Calculated properties

## α-cristobalite SiO₂(101) slab with single (Q3) silanols at a coverage of 4.9 nm⁻², In atom (bonded to 3 I, and to O of the surface) of intact adsorbed InI3, areal coverage of 0.61 per square nanometer
r2SCAN ΔSCF on r2SCAN+rVV10 geometries results
remark: its lab check passed, but had no case like this; its calibration, in a metal, may not carry over
In 3d5/2 BE (vs. E_vac of the adsorbate-free surface, one-point calibration to experiment): 451.37 eV

## bare, unpassivated (110) InP, surface In atom (bonded to 3 P, and to O of the adsorbate; 0.5 Å below the adsorbate-free surface's top heavy atom) beside intact adsorbed iPrOH, areal coverage of 0.68 per square nanometer
HSE06 ΔSCF on r2SCAN+rVV10 geometries results
remark: its lab check passed, but had no case like this; its calibration, in a metal, may not carry over
In 3d5/2 BE (vs. E_vac of the adsorbate-free surface, one-point calibration to experiment): 449.31 eV

## Cl/Si₀.₅Ge₀.₅(100)-(2×1) with two Cl per dimer, one on each atom, In atom (in CH3In; bonded to C, and to Cl and Si of the surface) of reacted InMe3 (split into CH3ClIn (with Cl from the slab, on Si) and C2H6 (with no bond to the surface)), areal coverage of 0.82 per square nanometer
PBEsol ΔSCF on r2SCAN+rVV10 geometries results
remark: its lab check passed, but had no case like this; one random arrangement of the alloy; its calibration, in a metal, may not carry over; other products may be lower
In 3d5/2 BE (vs. E_vac of the adsorbate-free surface, one-point calibration to experiment): 450.13 eV